DFT results

Compound, Case, Theory, Remark, Indium-115 quadrupolar coupling C_Q [MHz], Quadrupole asymmetry parameter η
amorphous InGaZnO4 quenched at 270 K/ps, "In atom (bonded to 5 O at 2.08 to 2.38 Å), defect-free, melt-quenched sample 7", r2SCAN meta-GGA, "such values missed their lab check, which had only other elements; a learned potential made the glass", 222, 0.89